VLaNaO4 in P4/nmm, -2.25% uniaxial strain along [001]
functional: PBEsol
remark: not the ground state
magnetic moment per atom: 0.1 μ_B/atom

InKCl3 in R3
functional: MACE-MPA-0 (machine-learned potential)
GH: 5.83 GPa
Young's modulus (Voigt–Reuss–Hill average): 15.56 GPa
C11: 26.94 GPa
C12: 14.95 GPa
C13: 12.58 GPa
C33: 15.29 GPa

Pb2SeS3 in Pm
functional: r²SCAN
theoretical bandgap energy: 0.9 eV

Ca5Cd in P4/mmm
functional: LDA
DOS near EF (about ±0.4 eV): 1.005 states/eV per atom

TiTaMoRh in F-43m
functional: rSCAN
remark: doubtful
DOS near EF (about ±0.2 eV): 0.447 states/eV per atom

GaYOSe2 in P4/nmm
functional: TPSS
harmonic average of the effective mass of holes over crystal directions: 0.447 m_e

CoMo2Nb3 in P4/mmm
functional: HSE12
DOS near EF (about ±0.2 eV): 0.467 states/eV per atom

A15 SnV3 in Pm-3n, +0.5% biaxial strain in the (001) plane
functional: LDA
DOS near EF (about ±0.2 eV): 1.525 states/eV per atom
energy difference ΔE with respect to the unstrained lattice: -0.918 meV/atom
mean biaxial stress (tension positive): -0.249 GPa

Zn2Pd3Hf in P4/mmm
functional: r²SCAN
DOS near EF (about ±0.4 eV): 0.401 states/eV per atom
maximum zone-centre vibrational frequency of the computational cell: 196.0 cm-1

AuMg2Eu in Cmcm
functional: HSE06
formation energy from the elements: -0.5 eV per atom

HfS2 in Pca2_1
functional: AM05
formation energy from the elements: -1.4 eV per atom

InGa3P3As in R3m
functional: r²SCAN0
theoretical direct gap Eg,dir: 2.080 eV